1. Ti2AlC (P6_3/mmc, #194), vacancy-mediated migration of bismuth, on Al's site, paired with a vacancy of Al: optB86b-vdW on r²SCAN geometries (remark: the same calculation in r2SCAN missed its lab check; diffusion in real samples may be far faster) equilibrium-vacancy diffusion activation energy with μ_Al set to bulk Al 3.57 eV
2. rhodium aluminide (RhAl) (Pm-3m, #221), vacancy-mediated migration of calcium, on Rh's site, paired with a vacancy of Rh, rich limits set by the pure elements or spontaneous vacancies, ignoring other compounds: PBEsol on r²SCAN geometries (remark: the same calculation in r2SCAN missed its lab check; may not be converged with the cell's size; an upper bound; diffusion in real samples may be far faster) activation energy for diffusion including vacancy formation in the rhodium-rich limit 5.28 eV, activation energy for diffusion including vacancy formation in the aluminum-rich limit 3.34 eV
3. Ni2Al3 (P-3m1), Ni migration by the vacancy mechanism, self-diffusion, rich limits set by the pure elements or spontaneous vacancies, ignoring other compounds: PBEsol on r²SCAN geometries (remark: the same calculation in r2SCAN missed its lab check; the whole cell distorts, so it may depend on the cell's size; diffusion in real samples may be far faster) activation energy for diffusion including vacancy formation in the nickel-rich limit 4.50 eV, activation energy for diffusion including vacancy formation in the aluminum-rich limit 2.94 eV
4. ScAl (Pm-3m, #221), vacancy-mediated migration of calcium, on Sc's site, paired with a vacancy of Sc, rich limits set by the pure elements or spontaneous vacancies, ignoring other compounds: PBEsol on r²SCAN geometries (remark: the same calculation in r2SCAN missed its lab check; the whole cell distorts, so it may depend on the cell's size; an upper bound; diffusion in real samples may be far faster) activation energy for diffusion including vacancy formation in the scandium-rich limit 2.97 eV, activation energy for diffusion including vacancy formation in the aluminum-rich limit 2.03 eV
5. Re (P63/mmc), Mg migration by the vacancy mechanism, on Re's site, paired with a vacancy of Re: RPBE on r²SCAN geometries (remark: the same calculation in r2SCAN missed its lab check on differences between solutes) Q with thermal equilibrium vacancies 4.51 eV, extrinsic diffusion activation energy (fixed vacancy concentration) 1.39 eV
6. iridium monosilicide (IrSi) (Pnma, #62), vacancy-mediated migration of rhodium, starting from Rh on Si's site and a vacancy of Si, whose lowest pair has Rh moved to Ir's site, axes b < a < c, rich limits set by the pure elements or spontaneous vacancies, ignoring other compounds: optB86b-vdW on r²SCAN geometries (remark: the same calculation in r2SCAN missed its lab check; an upper bound; diffusion in real samples may be far faster) activation energy for diffusion including vacancy formation in the iridium-rich limit 2.47 eV, activation energy for diffusion including vacancy formation in the silicon-rich limit 3.76 eV
7. V2N (P-31m), Cr migration by the vacancy mechanism, on V's site, paired with a vacancy of V, rich limits set by the pure elements or spontaneous vacancies, ignoring other compounds: optB86b-vdW on r²SCAN geometries (remark: the same calculation in r2SCAN missed its lab check; diffusion in real samples may be far faster) activation energy for diffusion including vacancy formation in the vanadium-rich limit 5.36 eV, activation energy for diffusion including vacancy formation in the nitrogen-rich limit 3.72 eV
8. scandium trialuminide (Al3Sc) (Pm-3m, #221), vacancy-mediated migration of osmium, on Al's site, paired with a vacancy of Al, rich limits set by the pure elements or spontaneous vacancies, ignoring other compounds: optB86b-vdW on r²SCAN geometries (remark: the same calculation in r2SCAN missed its lab check; diffusion in real samples may be far faster) activation energy for diffusion including vacancy formation in the aluminum-rich limit 3.65 eV, activation energy for diffusion including vacancy formation in the scandium-rich limit 3.01 eV
9. pentatitanium trisilicide (Ti5Si3) (P6_3/mcm, #193), vacancy-mediated migration of vanadium, on Ti's site, paired with a vacancy of Ti, rich limits set by the pure elements or spontaneous vacancies, ignoring other compounds: optB86b-vdW on r²SCAN geometries (remark: the same calculation in r2SCAN missed its lab check; diffusion in real samples may be far faster) activation energy for diffusion including vacancy formation in the titanium-rich limit 5.82 eV, activation energy for diffusion including vacancy formation in the silicon-rich limit 4.58 eV
10. columbium carbide (NbC) (Fm-3m, #225), vacancy-mediated migration of nickel, on Nb's site, paired with a vacancy of Nb, rich limits set by the pure elements or spontaneous vacancies, ignoring other compounds: DFT-r2SCAN (remark: this method missed its lab check; a lower path may be missing; diffusion in real samples may be far faster) activation energy for diffusion including vacancy formation in the niobium-rich limit 6.67 eV, activation energy for diffusion including vacancy formation in the carbon-rich limit 6.61 eV
11. nickel disilicide (NiSi2) (Fm-3m, #225), vacancy-mediated migration of ruthenium, on Ni's site, paired with a vacancy of Ni, rich limits set by the pure elements or spontaneous vacancies, ignoring other compounds: PBEsol on r²SCAN geometries (remark: the same calculation in r2SCAN missed its lab check; an upper bound; diffusion in real samples may be far faster) activation energy for diffusion including vacancy formation in the nickel-rich limit 6.39 eV, activation energy for diffusion including vacancy formation in the silicon-rich limit 5.03 eV
12. tungsten hemicarbide (W2C) (P-31m, #162), vacancy-mediated migration of cadmium, on W's site, paired with a vacancy of W, rich limits set by the pure elements or spontaneous vacancies, ignoring other compounds: RPBE on r²SCAN geometries (remark: the same calculation in r2SCAN missed its lab check; diffusion in real samples may be far faster) activation energy for diffusion including vacancy formation in the tungsten-rich limit 4.22 eV, activation energy for diffusion including vacancy formation in the carbon-rich limit 4.17 eV
13. ruthenium monosilicide (RuSi) (Pm-3m, #221), vacancy-mediated migration of manganese, on Si's site, paired with a vacancy of Si, rich limits set by the pure elements or spontaneous vacancies, ignoring other compounds: DFT-r2SCAN (remark: this method missed its lab check; may not be converged with the cell's size; diffusion in real samples may be far faster) activation energy for diffusion including vacancy formation in the ruthenium-rich limit 3.32 eV, activation energy for diffusion including vacancy formation in the silicon-rich limit 3.59 eV
14. IrO2 (P42/mnm), V migration by the vacancy mechanism, on Ir's site, paired with a vacancy of Ir, rich limits set by the pure elements or spontaneous vacancies, ignoring other compounds: DFT-r2SCAN (remark: this method missed its lab check; diffusion in real samples may be far faster) activation energy for diffusion including vacancy formation in the iridium-rich limit 8.21 eV, activation energy for diffusion including vacancy formation in the oxygen-rich limit 5.36 eV
15. gold dialuminide (AuAl2) (Fm-3m, #225), vacancy-mediated migration of chromium, on Al's site, paired with a vacancy of Al, rich limits set by the pure elements or spontaneous vacancies, ignoring other compounds: RPBE on r²SCAN geometries (remark: the same calculation in r2SCAN missed its lab check; diffusion in real samples may be far faster) activation energy for diffusion including vacancy formation in the gold-rich limit 1.70 eV, activation energy for diffusion including vacancy formation in the aluminum-rich limit 2.33 eV
16. tungsten monocarbide (WC) (P-6m2, #187), vacancy-mediated migration of beryllium, on W's site, paired with a vacancy of W, rich limits set by the pure elements or spontaneous vacancies, ignoring other compounds: PBEsol on r²SCAN geometries (remark: the same calculation in r2SCAN missed its lab check; may not be converged with the cell's size; diffusion in real samples may be far faster) activation energy for diffusion including vacancy formation in the tungsten-rich limit 9.28 eV, activation energy for diffusion including vacancy formation in the carbon-rich limit 8.79 eV
17. molybdenum monocarbide (MoC) (P-6m2, #187), vacancy-mediated migration of lanthanum, on Mo's site, paired with a vacancy of Mo, rich limits set by the pure elements or spontaneous vacancies, ignoring other compounds: optB86b-vdW on r²SCAN geometries (remark: the same calculation in r2SCAN missed its lab check; diffusion in real samples may be far faster) activation energy for diffusion including vacancy formation in the molybdenum-rich limit 7.74 eV, activation energy for diffusion including vacancy formation in the carbon-rich limit 7.29 eV
18. hafnium(III) nitride (HfN) (Fm-3m, #225), vacancy-mediated migration of rhodium, on Hf's site, paired with a vacancy of Hf, rich limits set by the pure elements or spontaneous vacancies, ignoring other compounds: PBEsol on r²SCAN geometries (remark: the same calculation in r2SCAN missed its lab check; diffusion in real samples may be far faster) activation energy for diffusion including vacancy formation in the hafnium-rich limit 4.77 eV, activation energy for diffusion including vacancy formation in the nitrogen-rich limit 2.87 eV
19. Ti2CN (I41/amd), La migration by the vacancy mechanism, an ordered alloy, on Ti's site, paired with a vacancy of Ti: RPBE on r²SCAN geometries (remark: the same calculation in r2SCAN missed its lab check; diffusion in real samples may be far faster) equilibrium-vacancy diffusion activation energy with μ_Ti set to bulk Ti 8.69 eV
20. TiN (Fm-3m), Ga migration by the vacancy mechanism, on N's site, paired with a vacancy of N, rich limits set by the pure elements or spontaneous vacancies, ignoring other compounds: RPBE on r²SCAN geometries (remark: the same calculation in r2SCAN missed its lab check; diffusion in real samples may be far faster) activation energy for diffusion including vacancy formation in the titanium-rich limit 2.52 eV, activation energy for diffusion including vacancy formation in the nitrogen-rich limit 4.29 eV
21. Mo3Al (Pm-3n, #223), vacancy-mediated migration of silicon, starting from Si on Mo's site and a vacancy of Mo, whose lowest pair has Si moved to Al's site, rich limits set by the pure elements or spontaneous vacancies, ignoring other compounds: DFT-r2SCAN (remark: this method missed its lab check; an upper bound; diffusion in real samples may be far faster) activation energy for diffusion including vacancy formation in the molybdenum-rich limit 4.94 eV, activation energy for diffusion including vacancy formation in the aluminum-rich limit 4.60 eV
22. Ta2AlC (P6_3/mmc, #194), vacancy-mediated migration of platinum, on Al's site, paired with a vacancy of Al: optB86b-vdW on r²SCAN geometries (remark: the same calculation in r2SCAN missed its lab check; diffusion in real samples may be far faster) equilibrium-vacancy diffusion activation energy with μ_Al set to bulk Al 3.65 eV
23. Mo3Si (Pm-3n), Fe migration by the vacancy mechanism, on Mo's site, paired with a vacancy of Mo, rich limits set by the pure elements or spontaneous vacancies, ignoring other compounds: RPBE on r²SCAN geometries (remark: the same calculation in r2SCAN missed its lab check; an upper bound; diffusion in real samples may be far faster) activation energy for diffusion including vacancy formation in the molybdenum-rich limit 4.03 eV, activation energy for diffusion including vacancy formation in the silicon-rich limit 3.62 eV
24. niobium trialuminide (NbAl3) (I4/mmm, #139), vacancy-mediated migration of iridium, on Al's site, paired with a vacancy of Al, rich limits set by the pure elements or spontaneous vacancies, ignoring other compounds: DFT-r2SCAN (remark: this method missed its lab check; diffusion in real samples may be far faster) activation energy for diffusion including vacancy formation in the niobium-rich limit 3.71 eV, activation energy for diffusion including vacancy formation in the aluminum-rich limit 4.35 eV
25. titanium carbosilicide (Ti3SiC2) (P6_3/mmc, #194), vacancy-mediated migration of rhodium, on Si's site, paired with a vacancy of Si: DFT-r2SCAN (remark: this method missed its lab check; a lower path may be missing; diffusion in real samples may be far faster) equilibrium-vacancy diffusion activation energy with μ_Si set to bulk Si 2.82 eV
26. molybdenum hemicarbide (Mo2C) (Pbcn, #60), vacancy-mediated migration of yttrium, on Mo's site, paired with a vacancy of Mo, axes a < c < b, rich limits set by the pure elements or spontaneous vacancies, ignoring other compounds: PBEsol on r²SCAN geometries (remark: the same calculation in r2SCAN missed its lab check; diffusion in real samples may be far faster) activation energy for diffusion including vacancy formation in the molybdenum-rich limit 5.45 eV, activation energy for diffusion including vacancy formation in the carbon-rich limit 5.14 eV
27. metallic silver (Ag) (Fm-3m, #225), vacancy-mediated migration of silicon, on Ag's site, paired with a vacancy of Ag: DFT-r2SCAN (remark: this method missed its lab check on differences between solutes) Q with thermal equilibrium vacancies 1.16 eV, extrinsic diffusion activation energy (fixed vacancy concentration) 0.32 eV
28. tantalum(III) nitride (TaN) (P-62m, #189), vacancy-mediated migration of zinc, on Ta's site, paired with a vacancy of Ta, rich limits set by the pure elements or spontaneous vacancies, ignoring other compounds: PBEsol on r²SCAN geometries (remark: the same calculation in r2SCAN missed its lab check; may not be converged with the cell's size; diffusion in real samples may be far faster) activation energy for diffusion including vacancy formation in the tantalum-rich limit 7.28 eV, activation energy for diffusion including vacancy formation in the nitrogen-rich limit 4.59 eV
29. zirconium disilicide (ZrSi2) (Cmcm, #63), vacancy-mediated migration of cadmium, on Si's site, paired with a vacancy of Si, axes c < a < b, rich limits set by the pure elements or spontaneous vacancies, ignoring other compounds: RPBE on r²SCAN geometries (remark: the same calculation in r2SCAN missed its lab check; diffusion in real samples may be far faster) activation energy for diffusion including vacancy formation in the zirconium-rich limit 1.20 eV, activation energy for diffusion including vacancy formation in the silicon-rich limit 2.03 eV
30. ditantalum carbide (Ta2C) (P-3m1, #164), vacancy-mediated migration of gallium, on Ta's site, paired with a vacancy of Ta, rich limits set by the pure elements or spontaneous vacancies, ignoring other compounds: DFT-r2SCAN (remark: this method missed its lab check; diffusion in real samples may be far faster) activation energy for diffusion including vacancy formation in the tantalum-rich limit 8.35 eV, activation energy for diffusion including vacancy formation in the carbon-rich limit 7.26 eV
31. niobium(III) nitride (NbN) (P-6m2, #187), vacancy-mediated migration of iridium, on Nb's site, paired with a vacancy of Nb, rich limits set by the pure elements or spontaneous vacancies, ignoring other compounds: DFT-r2SCAN (remark: this method missed its lab check; diffusion in real samples may be far faster) activation energy for diffusion including vacancy formation in the niobium-rich limit 5.55 eV, activation energy for diffusion including vacancy formation in the nitrogen-rich limit 2.89 eV
32. TaSi2 (P6222), Os migration by the vacancy mechanism, on Ta's site, paired with a vacancy of Ta, rich limits set by the pure elements or spontaneous vacancies, ignoring other compounds: optB86b-vdW on r²SCAN geometries (remark: the same calculation in r2SCAN missed its lab check; an upper bound; diffusion in real samples may be far faster) activation energy for diffusion including vacancy formation in the tantalum-rich limit 8.43 eV, activation energy for diffusion including vacancy formation in the silicon-rich limit 7.07 eV